PBE+D3(BJ) run on demicheleite-(Br) (BiSBr) in Pnma, +2.4% uniaxial strain along [001], other dimensions held finished: CBM effective mass = 0.39 m₀
PBE run on GaInO₃ in No. 148, -2.4% biaxial strain in the (0001) plane finished: CBM effective mass = 0.20 m₀
PBE run on Ta₂Li₁₆N₈O in No. 148 finished: CBM effective mass = 0.80 m₀
rev-vdW-DF2 run on Cu8O2SeS in F-43m, -3% biaxial strain in the (001) plane finished: CBM effective mass = 0.19 m₀